| crystal | case | method | remark | result |
|---|---|---|---|---|
| SiOCH, modeled as methylated amorphous SiO₂ with 2.8 Si-CH₃ and 1.4 OH per nm² | reaction HCOOH → O2CH* + H* (by O-H scission, opening one of the surface's Si-O bonds), A = 1.45 nm² per cell | r2SCAN+rVV10 | one patch of a glass that a learned potential made; the slab may have a lower form | Bader charge of the reacting Si atom at the transition state 3.21 e; Bader charge of the reacting H atom at the transition state 0.65 e |
| β-Si₃N₄(0001) slab capped with 6.0 NH₂/nm² and 6.0 NH/nm² | etch step (*N)2(*NH)Si(OCH3) + H2O(g) → (*N)2Si(OCH3)(OH)···*NH2 (H2O adding across the Si-N back bond (to *NH)), simulation cell of 1.50 nm² | r2SCAN+rVV10 | charges from the smooth valence density | Bader charge of the reacting Si atom at the transition state 3.13 e; Bader charge of the reacting N atom at the transition state -1.93 e; Bader charge of the reacting O atom at the transition state -1.41 e; Bader charge of the reacting H atom at the transition state 0.58 e |